Simulation summary

bare C54-TiSi2(001), reaction Ru(tmm)(CO)3 → Ru(tmm)(CO)2* + CO* (Ru(tmm)(CO)3 = tricarbonyl(trimethylenemethane)ruthenium) at a full inhibitor layer of pyridine (bound by pyridine → C5H4N* + H*; 3.8 per nm²), 1.57 nm² cell, gas at 10 Pa
functional: transition-state theory on r²SCAN+rVV10
remark: not checked against measurements; from a constrained structure, not a true saddle; the slab has a lower form; the top may be a constrained point on the way into the layer; with estimated vibrations
Arrhenius activation energy of the reaction from the adsorbed state (250 °C): 2.42 eV
log10 of the prefactor of the reaction from the adsorbed state in s⁻¹ (250 °C): 11.4
log10 of the rate constant of the reaction from the adsorbed state in s⁻¹ (250 °C): -11.8
log10 of the reverse rate constant in s⁻¹ (250 °C): -9.1
log10 of the reaction probability per collision (250 °C): -23.8

AlN(0001) covered by 3/4 ML NH2 + 1/4 ML NH3 at Al atop sites, band of the Al-N stretch of NH3 bonded to Al (mixed with the motion of the slab's own bonds; wag of NH2 bonded to Al; 4 modes per cell), 1.0 nm² cell
functional: GGA-PBEsol
remark: the slab has an unscreened polarization field
harmonic wavenumber (intensity-weighted mean): 578 cm-1

Al(CH3CH(CH2)CH3)2Cl adsorbed on Al-terminated θ-CuAl2(001)
functional: rev-vdW-DF2
remark: this method missed its lab check on binding energies
harmonic free energy of adsorption at 10 Pa (200 °C): -0.20 eV
harmonic free energy of adsorption at 10 Pa (300 °C): 0.09 eV
harmonic free energy of adsorption at 10 Pa (400 °C): 0.37 eV

CH2CO* → CH2* + CO* over the Si-terminated (011) facet of RhSi (MnP-type structure, b < a < c)
functional: rev-vdW-DF2
remark: not checked against measurements
reaction energy (each species adsorbed separately): 0.22 eV

gaseous Ga(CH2tBu)Cl2⁺, doublet, cation of: dichloro(neopentyl)gallium
functional: ωB97X-D3(BJ)
zero-point energy: 4.111 eV

the reaction AlCpI* → Al(Cp)* + I* on Al/Co-terminated CoAl(110)
functional: rev-vdW-DF2
remark: close to its periodic image, so may depend on the cell's size; an earlier saddle may be higher
Al-I distance in the transition state (breaking bond): 4.08 Å
magnitude of the transition state's imaginary frequency (rigid slab): 20 cm-1
zero-point correction to the forward barrier: -0.01 eV

yttrium aluminum garnet (Al5Y3O12), interstitial magnesium
functional: DD-RSH-CAM
distance from the Mg atom to its nearest neighbour, O (charge +2): 1.84 Å
distance from the Mg atom to its nearest neighbour, O (charge +1): 1.83 Å
distance from the Mg atom to its nearest neighbour, O (charge 0): 2.03 Å

amorphous InGaZnO4, O atom (bonded to 2 In, 1 Ga and 1 Zn; 3.27 Å from the defect) at an O vacancy holding one H (charge +1; as H on metal; the missing O was bonded to 1 Ga and 3 Zn; nearest metals Zn at 1.8 Å, Zn at 1.9 Å, Zn at 2.6 Å, Ga at 3.0 Å and In at 3.4 Å)
functional: HSE06 on r²SCAN geometries
remark: such values missed their lab check; a learned potential made the glass
quadrupole coupling C_Q of ¹⁷O: 2.95 MHz

B2 CuSc
functional: TASK
remark: not checked against measurements
product ρλ of resistivity and mean free path (constant mean free path): 8.96 ×10⁻¹⁶ Ω m²

amorphous In-Ga-Zn oxide (In:Ga:Zn = 4:1:1), O atom (neighbours Ga at 1.91 Å (which has 5 O), Ga at 2.05 Å (4 O), In at 2.10 Å (5 O), In at 2.24 Å (6 O); 2.73 Å from the defect) at an O vacancy holding one H (charge 0; as H on metal; the missing O was bonded to 3 In and 1 Zn; nearest metals In at 1.9 Å, Ga at 1.9 Å, In at 2.5 Å, In at 3.0 Å and Zn at 3.0 Å)
functional: r²SCAN
remark: a learned potential made the glass; the structure isn't a minimum in HSE06; it may ionize in a larger cell; this form is never the stable one in HSE06
net s spin on the atom (in its PAW sphere): 0.003 electrons
net p spin on the atom (in its PAW sphere): 0.035 electrons

dissociative electron ionization of gaseous Zn(NiPr2) to rearranged NiPr2⁺ + Zn + 2e⁻
functional: r²SCAN-D4//ωB97X-D3(BJ)
remark: not checked against measurements
thermochemical threshold energy at 0 K: 5.82 eV

RuAl(110) (clean surface), Al atom (bonded to 2 C, and to 2 Ru of the surface) of intact adsorbed AlHMe2, coverage 1.00 per nm²
functional: r²SCAN on r²SCAN+rVV10 geometries
remark: partly dissociated, with a bond stretched by over 18%; at best metastable, as a reacted form is lower
Bader charge of Al (ground state): 2.14 e
Bader charge of Al (with the core hole, counting its charge): 1.53 e
adsorbate's gain of Bader electrons with the core hole (which overstates the charge transfer): 1.29

the reaction Ni(Me-amd)* → Ni(CH3NC(CH2)NCH3)* + H* on Si-terminated NiSi2(111), Me-amd: N,N'-dimethylacetamidinate
functional: harmonic transition-state theory on optB88-vdW//rev-vdW-DF2
remark: the same calculation in rev-vdW-DF2 missed its lab check on barriers
log10 of the forward rate constant in s⁻¹ (200 °C): -2.1
log10 of the forward rate constant in s⁻¹ (300 °C): 0.3
log10 of the forward rate constant in s⁻¹ (400 °C): 2.0
log10 of the backward rate constant in s⁻¹ (300 °C, per site at unit coverages): 8.0

calcium–tungsten neutral-atom pair in isolation, lowest electronic state found, classical scattering by the repulsive part of the potential, by centre-of-mass energy
functional: scalar-relativistic r²SCAN
remark: not checked against measurements
momentum-transfer cross section (at 100 eV): 4.20 Å²
momentum-transfer cross section (at 300 eV): 2.63 Å²
momentum-transfer cross section (at 1000 eV): 1.45 Å²
momentum-transfer cross section (at 3000 eV): 0.762 Å²

α-quartz SiO2 (space group P3221, trigonal), gallium–aluminum defect pair (Ga_Si–Al_Si), charge -1, C1 symmetry
functional: RPBE at r²SCAN's lattice
mean distance from Al to 3 O neighbours (for the defect's Al): 1.731 Å

the gas-phase reaction Al(EtCp)Cl2 → AlHCl2 + cyclo[C(CHCH3)CHCHCHCH]
functional: transition-state theory on PBE0-D3(BJ) with Lindemann falloff
remark: the same calculation in ωB97M-V missed its lab check on main-group rates; the saddle lies below the separated products; a bond opens before this saddle, over an unknown barrier
log10 of an upper bound on the rate constant in s⁻¹ (300 °C, in 100 Pa of N2): -4.1

gaseous SeCl(NHMe), name: chloro(methylamido)selenium
functional: ωB97M-V//ωB97X-D3(BJ)
Se 4p share of the orbital emptied by vertical ionization: 77 %
Cl 3p share of the orbital emptied by vertical ionization: 19 %
root-mean-square radius of the orbital emptied by vertical ionization: 1.6 Å

N_O at the 180° domain wall parallel to (100) in the tetragonal phase of BaTiO3, with a and b clamped to SrTiO3, charge -1, defect at (0.5, 0.5, 0) of the non-polar parent's cell, one defect per 65 Å² of wall, wall moving held flat
functional: r²SCAN on r²SCAN+rVV10 geometries
remark: not checked against measurements; uncorrected for its images' field, which can attract the wall
barrier for the wall to step through the defect (easier direction): 0.278 eV
barrier for the wall to step through the defect (harder direction): 0.278 eV
highest overall climb for the wall to pass the defect (easier direction): 0.320 eV
highest overall climb for the wall to pass the defect (harder direction): 0.321 eV

amorphous In-Zn-O with In:Zn = 5:1, In atom (with a share of the trapped electrons; neighbours O at 2.19, 2.24, 2.27, 2.29 and 2.40 Å; nearest metal In at 2.99 Å; 2.01 Å from the defect) at an O vacancy (charge 0; the missing O was bonded to 4 In; nearest metals In at 1.8 Å, In at 2.0 Å, In at 2.8 Å, In at 2.8 Å and In at 3.7 Å)
functional: r²SCAN ΔSCF
remark: not checked against measurements; a learned potential made the glass; the structure isn't a minimum in HSE06; it may ionize in a larger cell; includes a lasting rearrangement of the glass
core-level In 3d binding-energy shift (relative to its element's mean in the defect-free film): -0.69 eV

the gas-phase dissociation InH3(SMe2) → InH2(SMe2) + H
functional: B2GP-PLYP-D3(BJ)//ωB97X-D3(BJ)
remark: not checked against measurements
bond dissociation energy at 0 K: 3.05 eV

clean (100)-oriented TiN surface, reaction [C2H6N]* + Ru(EtCp)2 → EtCp* + [C2H6N]Ru(EtCp) (Ru(EtCp)2 = bis(ethylcyclopentadienyl)ruthenium) at a full inhibitor layer of bis(dimethylamino)dimethylsilane (bound by SiMe2(NMe2)2 → SiC4H12N* + C2H6N*; 1.1 per nm²), less one molecule per cell,, 1.78 nm² cell
functional: rev-vdW-DF2//r²SCAN+rVV10
remark: not checked against measurements; from a constrained structure, not a true saddle
transition-state energy (relative to the separated reactants): 1.83 eV
activation barrier (from the adsorbed state): 2.77 eV

bare Cu(111), ordered monolayer of the alkyne C10H18 (R-C≡CH → RCC* + ½ H2, R = octyl), 3.64 molecules per nm², 1 per cell
functional: rev-vdW-DF2
remark: this kind of calculation missed its lab check
monolayer thickness (from the uncoated surface's top atom to the molecules', not counting H): 8.4 Å

hawleyite (CdS), substitutional gallium impurity at the cadmium site
functional: r²SCAN
distance from the Ga atom to its nearest neighbour, S (charge +1): 2.32 Å
displacement of the Ga atom from the lattice site (charge +1): 0.01 Å

H atom loss from gaseous GaHFCl to form GaFCl
functional: ωB97M-V//ωB97X-D3(BJ)
remark: not checked against measurements
bond dissociation energy at 0 K: 3.32 eV

reaction Al(C2H5)3* → Al(C2H5)2* + C2H5* on Al/Ni-terminated NiAl(110) precovered with 3.2 C2H5 per nm², 0.94 nm² cell
functional: optB88-vdW//rev-vdW-DF2
remark: the same calculation in rev-vdW-DF2 missed its lab check on clean surfaces' barriers; the saddle has no imaginary mode on a rigid slab
activation barrier from the adsorbed reactant: 0.15 eV
energy of the transition state relative to the gas-phase reactant: -0.88 eV
energy of the transition state less that on the clean surface, both relative to the gas: 0.10 eV

NH2* → NH* + H* on Ru(0001)
functional: rev-vdW-DF2
remark: this method missed its lab check
activation barrier from the adsorbed reactant: 0.69 eV

amorphous In2O3, O atom (bonded to 4 In at 2.14 to 2.34 Å), defect-free, quenched sample 4
functional: HSE06 on r²SCAN geometries
remark: such values missed their lab check; a learned potential made the glass
quadrupole coupling C_Q of ¹⁷O: 2.32 MHz

cyclo[C(CH2)CHCHCHCH] adsorbed on Ir(211)
functional: r²SCAN+rVV10//rev-vdW-DF2
remark: the same calculation in rev-vdW-DF2 missed its lab check on binding energies
harmonic free energy of adsorption at 10 Pa (200 °C): -3.14 eV
harmonic free energy of adsorption at 10 Pa (300 °C): -2.84 eV
harmonic free energy of adsorption at 10 Pa (400 °C): -2.55 eV

a single Rh adatom on bare GaN(10-10)
functional: r²SCAN+rVV10
remark: this method missed its lab check on barriers; the search for paths was incomplete
hopping diffusion barrier in the easiest direction: 0.175 eV
hopping diffusion barrier in the second easiest direction: 0.977 eV

Ni2Si (space group Pnma, orthorhombic), interstitial nickel, Ni-Ni dumbbell on Ni's site, oriented about ⟨001⟩
functional: r²SCAN + dilute-defect thermodynamics
remark: not checked against measurements
effective (Arrhenius) formation energy at 300 °C (stoichiometric crystal): 3.33 eV
effective (Arrhenius) formation energy at 300 °C (0.2 at.% excess Ni): 3.04 eV
effective (Arrhenius) formation energy at 300 °C (0.2 at.% excess Si): 4.20 eV

amorphous Al2O3 with 7.2 OH per nm², methanesulfonic acid adsorbed, 1.11 nm² cell
functional: r²SCAN+rVV10
remark: one patch of a glass that a learned potential made; the slab has a lower form
change in the cell's dipole moment on adsorption (positive if its positive end points outward): 0.03 e Å
zero-point correction to the adsorption energy: 0.01 eV
harmonic entropy of adsorption (250 °C, 1 bar): -198 J/(mol K)

Mo(110), with half a layer of O in threefold hollows (2×1), C atom (bonded to 2 H and C, and to 3 Mo of the surface) of intact adsorbed C2H4, coverage 0.89 per nm²
functional: RPBE ΔSCF on r²SCAN+rVV10 geometries
remark: a bond of the surface opens
core-level C 1s binding energy (from the Fermi level, calibrated to one measured line): 284.05 eV